Simulation summary

Task: estimate the GGA-PBEsol result for the point defect Vac_Pd⁰ (site 5 of 5) in ScNbPd14 (P4/mmm) (supercell size: 32 atoms, reference: pure elements).
Answer: E_form 1.76 eV